When Pb2Sn2SeS2Te (Cm) is calculated with DFT-LDA, the highest Gamma-point phonon wavenumber of the calculated cell is 189.4 1/cm.
When Ti2VSn (Ama2) is calculated with MACE-MPA-0 (machine-learned potential), the heat of formation is -0.23 eV/atom.
We ran GGA-PBEsol on AgAuZr2 (Pmm2) (remark: without LO-TO splitting) and found that its highest phonon wavenumber at q = 0 (without LO–TO splitting) is 193 1/cm.
We ran r²SCAN on ditantalum silicide (I4/mcm) (-1.2% isotropic strain within the (110) plane) and found that its electronic DOS in a window of about ±0.2 eV centered on the Fermi energy is 0.488 states/eV per atom, its total energy per atom referenced to zero strain is 6.562 meV atom⁻¹ and its average in-plane normal stress (+ tensile, − compressive) is -5.593 GPa.